The band of the antisymmetric deformation of CH3 bonded to Si (4 modes per cell) at the reacting site after the step O-H* + SiMe2(NMe2)2 → O-SiMe2(NMe2)* + HNMe2 on α-cristobalite SiO2(101) with 4.9 single silanols per nm² (1.6 nm² cell) was studied in PBEsol (remark: not checked against measurements; the product may have lower forms), where its IR band intensity per simulation cell (electric field along the surface normal) equals 7.9 km/mol.